First-principles data

When Zn4GaAlO7 (P6_3/mmc) is calculated with HSE03, the calculated E_gap is 2.66 eV.

We ran HSE on Mn4GaAlN2 (P-6m2) and found that its calculated E_gap is 0.00 eV.

When Na2Cd2GeSn (P-6m2) (on the lattice of Na2Zn2GeSn) is calculated with HSE, the calculated E_gap is 0.00 eV.

When Sr2Pd3Sb4 (P-4m2) (on the lattice of Sr2Ni3Sb4) is calculated with WC, the calculated E_gap is 0.00 eV.

We ran BLYP on Y5ScGa2O2 (Amm2) (+4.5% shear strain between [010] and [100]) and found that its calculated E_gap is 0.00 eV.

When KInMo2O8 (P-3m1) (on the lattice of RbInMo2O8) is calculated with RS-DDH, the calculated E_gap is 7.34 eV.

We ran HSE06+D3(BJ) on UO2H2 (R-3m) and found that its calculated E_gap is 3.74 eV.

We ran HSEsol on MgWSe4 (P2/c) and found that its calculated E_gap is 0.00 eV.

When Ta3Ru3Ga2 (R3m) is calculated with r2SCAN-L, the calculated E_gap is 0.00 eV.

We ran LDA on V11Mo (Immm) (-0.75% uniaxial strain along [010]) and found that its calculated E_gap is 0.00 eV.

We ran r2SCAN+D3(BJ)-ATM on C7H8O2Te (P-1) (at 4 GPa) (remark: doubtful: the cell isn't fully relaxed) and found that its calculated E_gap is 1.70 eV.

When SnGeO3 (P2_1/m) is calculated with rSCAN, the calculated E_gap is 2.25 eV.

We ran SCAN on TiNbSi4 (F222) (-3.6% uniaxial strain along [010]) and found that its calculated E_gap is 0.00 eV.

We ran HSE06+D3 on C4H9N5 (C2/c) and found that its calculated E_gap is 6.98 eV.

We ran vdW-DF-cx on Ru5Au (P4/mmm) and found that its calculated E_gap is 0.00 eV.

When Zr3GaC (Pm-3m) is calculated with TPSS, the calculated E_gap is 0.00 eV.